Calculated properties

Q: What does r2SCAN+D3(BJ) give for a sheet of AlPS4 (space group C2/m) (3 layers)?
A: The EA is 4.03 eV.